Calculated properties

We ran optPBE-vdW on Ag3Ba2Sn3SrY3 in Imm2 and found that its calculated energy gap is 0.0 eV.